| formula | symmetry | system | theory | remark | result |
|---|---|---|---|---|---|
| MgAg2MnO4 | P2/m | - | DFT-LDA | - | largest single-site spin moment (m_max) 2.685 Bohr magnetons |
| Y3AsS | P21/m, No. 11 | lattice parameters set to Sc3AsS values | r2SCAN+SOC | - | computed band gap 0.00 eV |
| Ni-Ag-Cu-Al compound Ni2AgCuAl6 | P3m1, No. 156 | - | MACE-MPA-0 (machine-learned potential) | - | lowest zone-centre optic mode frequency (negative when imaginary) 82.24 1/cm |
| Nb-Fe compound Nb8Fe | Fmmm, No. 69 | at 8 gigapascals | DFT-LDA | - | DOS near EF (about ±0.2 eV) 0.942 states/eV per atom |
| lead cadmium sulfide PbCdS2 | P3m1, No. 156 | at 2 gigapascals | DFT (PBEsol) | - | electron effective mass 0.38 m₀ |
| KB6 | Pm-3m | - | DFT-LDA | - | DOS near EF (about ±0.2 eV) 0.243 states/eV per atom; Voigt–Reuss–Hill shear modulus 106.8 GPa; polycrystalline Young's modulus (Hill) 255.9 GPa; C11 352.3 GPa; C12 35.81 GPa; C44 81.70 GPa |
| iridium chromium bismuth oxide IrCr2BiO8 | Cmmm, No. 65 | - | DFT-LDA | doubtful: it includes the strain energy of another functional's geometry | E_form -1.65 eV per atom |
| calcium zirconium palladium oxide Ca2ZrPdO6 | Fm-3m, No. 225 | - | TASK | - | hole effective mass (harmonic mean over directions) 1.894 m₀ |
| MgZrZn | P4/nmm | on the lattice of MgZrAg | mTASK | - | DOS near EF (about ±0.2 eV) 0.542 states/eV per atom |
| Nb-Co-Ti compound NbCo6Ti5 | Cmmm, No. 65 | at 4 gigapascals | PBEsol+DMFT | - | largest long-lived d-shell local moment in the paramagnetic state 0.542 Bohr magnetons; largest instantaneous d-shell magnetic moment 1.766 Bohr magnetons; QP mass enhancement 1.719 |
| cesium indium bismuth hydride CsInBiH | P3m1, No. 156 | ε_biax = +1% in the (0001) plane | HSE06 hybrid DFT | doubtful | computed band gap 0.43 eV |
| cesium indium hydride Cs2InH5 | P4/mmm, No. 123 | +2% uniaxial deformation along [110], cell otherwise fixed | TASK | - | electron effective mass 0.48 m₀ |
| cobalt gallium selenide Co2Ga2Se5 | P-3m1, No. 164 | at 4.5 gigapascals | optB88-vdW | - | computed band gap 0.00 eV |
| C4H4I2CdN2 | C2/c, No. 15 | - | HSE06+D3(BJ) | doubtful: it includes the strain energy of another functional's geometry | E_form -0.17 eV per atom |
| barium dititanate (BaTi2O5) | C2/m, No. 12 | - | r2SCANh | - | computed direct gap Eg,dir 3.633 eV |
| NbSeSH | R3m, No. 160 | -4.5% uniaxial deformation along [11-20], cell otherwise fixed | DFT-LDA | doubtful | electron effective mass 0.58 m₀ |
| uranium nickel phosphide UNiP2 | P4/nmm, No. 129 | - | DFT (PBEsol) | - | E_form -0.82 eV per atom |
| Ba-Ag-In-Al compound Ba2AgIn4Al3 | P-4m2, No. 115 | - | PET-OMat-S (machine-learned potential) | - | volume per atom 27.3 Å3/atom |
| In5GaN5As | Cm, No. 8 | ε_biax = -1% in the (001) plane | DFT (PBEsol) | - | volume per atom 16.2 Å3/atom |
| Ge3SeS5 | R3, No. 146 | - | HSE06+D3(BJ) | - | computed direct gap Eg,dir 1.527 eV |
| Mg-La-Zn-Al compound MgLa2Zn3Al4 | P-4m2, No. 115 | - | PET-OMAD-S (machine-learned potential) | - | C44 46.32 GPa; VRH Poisson's ratio 0.272; vL (polycrystal) 4.733 km s⁻¹; isotropic aggregate VS 2.647 km s⁻¹; elastic Debye temperature θD 322.4 K |
| silicon disulfide (SiS2) | C2/m, No. 12 | - | HSE06+D3(BJ) | - | computed band gap 1.86 eV |
| cesium praseodymium sulfide CsPrS2 | R-3m, No. 166 | - | DFT (PBEsol) | - | net magnetization 0.50 μB/atom |
| strontium palladium bromide SrPdBr6 | R-3, No. 148 | - | DFT (PBEsol) | - | C33 41.27 GPa; C44 10.43 GPa; isotropic aggregate VS 1.281 km s⁻¹; elastic Debye temperature θD 139.5 K |